Calculated properties

| Formula | Space group | Method | ΔH_mix relative to Nb4AsP3 (Cm) and Ta4AsP3 (Cm) [meV/atom] |
|---|---|---|---|
| Ta2Nb2AsP3 | Cm | r²SCAN+SOC | 0.626 |
| Ta3NbAsP3 | Cm | HSE06 | 0.238 |